Within DFT (PBEsol), Ga4AlP3As2 [Imm2] (remark: without LO-TO splitting) is found to have a top zone-centre optical mode of 430 cm^-1.